BHN(CH<sub>3</sub>)<sub>2</sub> on the (321) surface of molybdenum by optB88-vdW//rev-vdW-DF2 (remark: the same calculation in rev-vdW-DF2 missed its lab check) => formation energy (against BH3(g), NH3(g), CH4(g) and H2(g)) -1.66 eV
CuAu-type In<sub>0.5</sub>Ga<sub>0.5</sub>As, Be<sub>i</sub> diffusion, an ordered alloy, path: the lowest for long-range travel within one plane, charge +2 by r²SCAN (remark: a rival form or path lies close; not checked against measurements) => migration volume (positive if pressure raises the barrier) 1.4 Å³, slope of the migration barrier with tensile biaxial strain in the (001) plane -11 meV/%, slope of the migration barrier with tensile strain under uniaxial stress along [100] of the tetragonal cell (minimum over orientations) -20 meV/%, slope of the migration barrier with tensile strain under uniaxial stress along [100] of the tetragonal cell (maximum over orientations) 9 meV/%
adsorbate-free Ru (0001) facet, surface Ru atom (bonded to H and 9 Ru; level with the adsorbate-free surface's top heavy atom; one of 4 alike) beside reacted H2Se (split into Se (on Ru) and 2 × H (on Ru)), coverage 0.99 per nm² by r²SCAN+rVV10 (remark: other products may be lower) => bond length Ru-H 1.91 Å, shortest bond length Ru-Ru 2.58 Å, longest bond length Ru-Ru 2.72 Å
S diffusion along the Σ5 (210)[001] symmetric tilt grain boundary in fcc Ag by r²SCAN (remark: this method missed its lab check; may depend on the cell's width) => migration barrier of the pair of substitutional S and a vacancy on Ag sites (along [001]) 0.52 eV, migration barrier of the pair of substitutional S and a vacancy on Ag sites (along [1-20]) 0.64 eV, migration barrier of the S interstitial or interstitialcy (along [001]) 0.49 eV